According to PBEsol ΔSCF on r2SCAN+rVV10 geometries, a C atom (in a molecule with no bond to the surface; bonded to 2 H and 2 C; one of 2 alike) of intact adsorbed Ru(EtCp)2 on β-Si₃N₄(0001) termination carrying 6.0 NH₂ + 6.0 NH per nm² (at a coverage of 0.67/nm²) (remark: its lab check passed, but had no case like this) has a BE(C 1s) relative to E_vac of the surface prior to adsorption (single-line experimental calibration) of 289.40 eV.

According to DFT-PBEsol, W_Ta in rock-salt tantalum carbide [Fm-3m] (remark: not checked against measurements) has a relaxation volume of -1.5 Å^3, a slope of the defect formation energy versus biaxial strain in the (001) plane (tensile positive) of 54 meV/% and a formation energy change per unit tensile strain under [100] uniaxial stress of 23 meV/%.

According to ωB97X-D3(BJ), the reaction of Nb(OH)₂Cl₃ with H₂O to form Nb(OH)₃Cl₂ and HCl in the gas phase has a ΔS_r(T = 298 K, P = 1 bar) of 6.1 J/(mol K) and a ΔZPE_rxn of -6.8 kJ/mol.

According to transition-state theory on RPBE with r2SCAN+rVV10's prefactor, a lone Bi adatom at a square-microfaceted A step on Zn(0001) (remark: the same calculation in r2SCAN+rVV10 missed its lab check on barriers) has an adatom jump rate per path on the terrace at 25 °C of 4.4e+10 s⁻¹.

At the DFT-r2SCAN level, an O atom (bonded to 1 In and 3 Zn; 2.90 Å from the defect) at an O vacancy (charge +2; the missing O was bonded to 1 In and 3 Zn; nearest metals Zn at 2.5 Å, In at 2.8 Å, Zn at 2.9 Å, Zn at 3.0 Å and Zn at 3.1 Å) in amorphous In-Zn-O with In:Zn = 1:2 (remark: such values missed their lab check; a learned potential made the glass; the sign means little, as η is near 1) shows a NQCC C_Q for ¹⁷O of -2.64 MHz and a quadrupolar asymmetry parameter η_Q of 0.98.

According to DFT-r2SCAN, an In atom (bonded to 6 O; 3.57 Å from the defect) at an O vacancy (charge 0; the missing O was bonded to 3 In and 1 Ga; nearest metals Ga at 1.5 Å, In at 2.0 Å, In at 2.4 Å, In at 2.5 Å and Ga at 3.5 Å) in amorphous In-Ga-O with In:Ga = 1:1 (remark: such values missed their lab check, which had only other elements; a learned potential made the glass) has a ¹¹⁵In nuclear quadrupole coupling constant (C_Q) of 187 MHz and a quadrupolar asymmetry parameter η_Q of 0.28.

At the HSE06 ΔSCF on r2SCAN+rVV10 geometries level, a surface O atom (bonded to H, Ga and In, and to Ga of the adsorbate; donating an H bond to O; 2.0 Å below the adsorbate-free surface's top heavy atom) beside the adsorbed product of the step O-H* + O-GaMe2* → (O)2GaMe* + CH4 (earlier: GaMe3 binds at O-H and loses Me as CH4) on amorphous InGaZnO₄ surface at a coverage of 6.9 OH per nm² (at a coverage of 0.86/nm²) (remark: its lab check passed, but had no case like this; one small patch, and a learned potential made the glass; the surface is metastable, as it has a lower form; the product may have lower forms) shows a BE(O 1s) relative to E_vac of the surface prior to adsorption (single-line experimental calibration) of 536.16 eV and an O 1s BE shift from the substrate signal of 1.62 eV.

According to harmonic transition-state theory on optB88-vdW//rev-vdW-DF2, the reaction SiH3N(CH3)2* → SiH2N(CH3)2* + H* on Si-terminated CoSi2(111) precovered with 3.6 CO per nm² (1.12 nm² cell) (remark: the same calculation in rev-vdW-DF2 missed its lab check on clean surfaces' barriers; may be too fast, as any rise to the separated fragments isn't counted) has a base-10 logarithm of the forward reaction rate constant in s⁻¹ at 200 °C of 4.9, a base-10 logarithm of the forward reaction rate constant in s⁻¹ at 300 °C of 6.1 and a base-10 logarithm of the forward reaction rate constant in s⁻¹ at 400 °C of 7.0.